MoPdNi2Ge2 in P4mm, +3.6% shear strain between [110] and [001] | revTPSS | electronic density of states near the Fermi level (within about 0.2 eV): 0.842 states/eV per atom